Calculations on (CH3)3CN(ads) on tetragonal WSi2(112), Si termination (A = 1.24 nm²) with optB88-vdW//rev-vdW-DF2 (remark: not checked against measurements; the surface itself rearranges; may be far too high, as forms that rebuild the surface were set aside) yield an integral formation energy per adsorbate at 4.8 nm⁻² coverage, vs. CH4(g), NH3(g) and H2(g) of 2.75 eV.
With DD-RSH-CAM, we obtain for Mg at the Mo position (Mg_Mo) in 2H-MoS2 (#194) a shortest Mg–S bond length, q = 0 of 2.47 Å, a Mg off-site displacement, q = 0 of 0.01 Å, a shortest Mg–S bond length, q = -1 of 2.47 Å, a Mg off-site displacement, q = -1 of 0.02 Å, a shortest Mg–S bond length, q = -2 of 2.47 Å and a Mg off-site displacement, q = -2 of 0.02 Å.
With r2SCAN, we obtain for an O atom (bonded to 3 In and 1 Zn; 3.14 Å from the defect) at an O vacancy (charge +2; the missing O was bonded to 2 In and 1 Ga; nearest metals Ga at 2.4 Å, In at 2.6 Å, Ga at 3.2 Å, In at 3.3 Å and Zn at 3.4 Å) in amorphous oxide with a metal composition of In:Ga:Zn = 3:1:2 (remark: such values missed their lab check; a learned potential made the glass; the sign means little, as η is near 1) a NQCC C_Q for ¹⁷O of -2.97 MHz and an electric field gradient asymmetry parameter of 0.93.
With ωB97M-V//PBE0-D3(BJ), we obtain for the gas-phase reaction Si2H6 + H2O → SiH3(OH) + SiH4 (remark: not checked against measurements; the barrier from the reactants' complex may be much higher) an enthalpy of activation at 298 K (one step, relative to separated reactants) of 158.7 kJ mol⁻¹, an activation Gibbs energy ΔG‡ at 298 K and 1 bar for a single step, with separated reactants as the zero of energy of 197 kJ mol⁻¹, an activation Gibbs energy ΔG‡ at 500 K and 1 bar for a single step, with separated reactants as the zero of energy of 223 kJ mol⁻¹ and an activation Gibbs energy ΔG‡ at 700 K and 1 bar for a single step, with separated reactants as the zero of energy of 249 kJ mol⁻¹.